[DFT (LDA)] ordered Ga0.75Al0.25 (#139), at p = 4 GPa: volume = 16.0 Å³ per atom
[MEAM (force field)] FeCoNi2 (Pmm2): volume = 11.3 Å³ per atom